Calculated properties

Rb₃Ce₂BiSe₆ (space group #12) by r2SCAN+rVV10 → stiffness coefficient c$_{11}$ 69.9 GPa, stiffness coefficient c$_{12}$ 21.1 GPa, stiffness coefficient c$_{13}$ 24.2 GPa, stiffness coefficient c$_{22}$ 69.9 GPa, stiffness coefficient c$_{23}$ 24.2 GPa, stiffness coefficient c$_{33}$ 57.6 GPa
LuY3S4 (space group C2/m) by r2SCAN meta-GGA → principal component of the electric field gradient at the lutetium site 0.61 ×10²¹ V/m², (V$_{xx}$ − V$_{yy}$)/V$_{zz}$ at the Lu site 0.71, Lu quadrupolar coupling magnitude 51.1 MHz, highest NQR transition frequency for Lu 10.4 MHz
AgScSnS4 (space group Imma) by r2SCAN + spin-orbit coupling → spin splitting ΔE$_{VB}$ 0.00 meV, valence-band linear Rashba/Dresselhaus spin-splitting coefficient 0.00 eV Å, conduction-band spin splitting Δ$_{c}$ 0.00 meV, conduction-band spin-splitting coefficient α 0.00 eV Å
In$_{2}$KO$_{2}$Rb (space group Cm, No. 8) by r2SCAN meta-GGA → electron DOS mass m$_{de}$ 0.74 mₑ, effective density of states in the conduction band at room temperature 1.6e+19 cm^-3, ΔE to next CB 1.37 eV, hole mass 1.0 mₑ, hole DOS effective mass 2.0 mₑ, effective valence band density of states (300 K) 6.9e+19 cm^-3